First-principles data

TASK run on an O vacancy near the interface of SiO2 on Si0.5Ge0.5(001) strained to Si, 2.7 Å into the amorphous SiO2 from interface 1, at a site bonded to 2 Si (remark: one site in one model; shallow levels aren't counted) finished: charge state stable throughout the band gap of Si0.5Ge0.5 = 0.00 e